Computed values

trigonal ordered Ge0.125Si0.875C (space group P3m1) was studied in HSE06@PBE, where its computed minimum vertical band gap equals 4.302 eV. rhombohedral Cd1 Mn1 Se1 Te1 (space group R3m) was studied in DFT-PBE (remark: not the ground state; doubtful: it includes the strain energy of another functional's geometry), where its formation energy equals -0.4 eV/atom. Ag2TaNbO6 (space group R3) (+2% biaxial strain in the (0001) plane) was studied in HSE06@PBE, where its computed energy gap equals 3.8 eV. delta-Al3Pd2 (space group P-3m1) was studied in BLYP (remark: doubtful: it includes the strain energy of another functional's geometry), where its formation energy equals -0.8 eV/atom. Within DFT-PBE, orthorhombic C2 Li2 Ni3 (space group Pbam) is found to have a formation energy of 0.2 eV/atom. Ti2Mo2CN3 (space group Imm2) (+6.75% shear strain between [001] and [100]) was studied in DFT-PBEsol, where its density of states N(E) averaged over approximately EF ± 0.2 eV equals 0.364 states/eV per atom, its E_strained − E_unstrained equals 25.69 meV/atom and its shear stress equals 12.52 GPa. Within DFT-PBE, tetragonal ordered MgSe0.5S0.5 (space group P4/mmm) is found to have a V/N of 19 Å³/atom. Within MACE-MPA-0 (machine-learned potential), rhombohedral C8 Mo1 Si7 (space group R3m) is found to have a V/N of 11 Å³/atom. cubic O6 Re1 Sr2 W1 (space group Fm-3m) was studied in SCAN (remark: doubtful: it includes the strain energy of another functional's geometry), where its formation energy equals -2.4 eV/atom. Within rVV10, trigonal Ga3 P1 Sb2 (space group P3m1) is found to have a density of states N(E) averaged over approximately EF ± 0.2 eV of 0.063 states/eV per atom. hexagonal O2 Sn1 (space group P6_322) was studied in HSE06@PBE, where its computed energy gap equals 3.6 eV. Measurements on O2 Sn1 (rutile, P42/mnm) find a band gap of 3.7 eV. hexagonal Na1 Nb1 S2 (space group P6_3/mmc) ((10-10)-plane biaxial strain: +1.5%) was studied in PET-OMAD-S (machine-learned potential), where its lowest optical-branch frequency at the BZ center (negative for an imaginary mode) equals 47.87 cm⁻¹. orthorhombic Ba1 Ca1 Cr4 O8 (space group Cmc2_1) was studied in PBE+U, where its formation energy equals -2.5 eV/atom. Within r²SCAN+D3(BJ), Ga3AlN4 (space group R-3m) (+1.5% biaxial strain in the (0001) plane) is found to have a reciprocal of the direction-averaged inverse hole effective mass of 0.715 m0. rhombohedral Ga1 O3 Y1 (space group R-3) (R-3 ordering, 43% unlike pairs) was studied in optB88-vdW (remark: doubtful: it includes the strain energy of another functional's geometry), where its configurational energy relative to the ordered R32 structure containing 71% unlike pairs equals 30.36 meV/atom. Within r²SCAN+rVV10, orthorhombic Al1 B2 N3 (space group Fmm2) (remark: doubtful: it includes the strain energy of another functional's geometry) is found to have a formation energy of -1.1 eV/atom. Within DFT-PBE, tetragonal Bi1 Nb1 O6 Sr2 (space group P4/mmm) is found to have a formation energy of -2.2 eV/atom. Within DFT-PBEsol, cubic Gd1 Th1 (space group Pm-3m) (remark: not the ground state) is found to have a density of states N(E) averaged over approximately EF ± 0.2 eV of 1.929 states/eV per atom, a mean Fermi velocity ⟨vF⟩ of 3.171 10⁵ m/s, a spin polarization ratio near the Fermi energy of -19.15 %, an elastic stiffness coefficient c11 of 10.70 GPa, an elastic stiffness coefficient c12 of 65.96 GPa and an elastic stiffness coefficient c44 of 36.17 GPa. Within DFT-PBE, chalcopyrite CdGeP2 (space group I-42d) is found to have a computed minimum vertical band gap of 0.892 eV. Measurements on it find a band gap of 1.8 eV (0 K). Within DFT (r2SCAN), a sheet of BiAs5Se2Te7 is found to have a CBM depth below vacuum of 4.5 eV. Within DFT-PBEsol, orthorhombic Ca3Mn2O7 (space group Cmc2_1) (ε_[001] = +3%, uniaxial) is found to have an electron band mass of 1.38 m0. Within DFT-PBEsol, Rb2VNbO6 (space group Fm-3m) is found to have a lowest optical-branch frequency at the BZ center (negative for an imaginary mode) of -402.7 cm⁻¹ and an optical birefringence (extraordinary minus ordinary) of 0.000. Within vdW-DF, orthorhombic Mo3 S8 V1 (space group Imm2) ([100]–[001] shear strain: +3%) is found to have a density of states N(E) averaged over approximately EF ± 0.4 eV of 0.244 states/eV per atom. rhombohedral F4 In1 Na1 (space group R-3m) was studied in PBE0@PBE, where its computed energy gap equals 6.8 eV.